Be3MnAu3Hg (space group R3) / PET-OMat-S (machine-learned potential) / energy of formation 0.03 eV per atom
ordered Ge₀.₂Sn₀.₈C (space group No. 160) / DFT (LDA) / energy of formation 1.10 eV per atom
anti-K2NiF4-type Ba₄Sb₂O / DFT (PBEsol) / energy of formation -1.68 eV per atom
Ho₅Co₂Hg₂In₂ (space group No. 55) / DFT (PBE) / energy of formation -0.40 eV per atom